Computed values

Mg₃GeC₂N₆ [C2/m] / DFT-LDA (remark: doubtful: it includes the strain energy of another functional's geometry) / energy of mixing from MgCN2 and MgGeN2 in the R-3m structure 224.4 meV/atom